- Au$_5$Sb [C2/m]: r2SCAN mean net atomic charge of Au from Bader analysis -0.14 e, mean net atomic charge of Sb from Bader analysis 0.68 e
- Zr$_4$PdPt [P4/mcc]: r2SCAN absolute value of eQV_zz/h at the palladium nucleus 89.9 MHz, highest Pd NQR frequency 27.0 MHz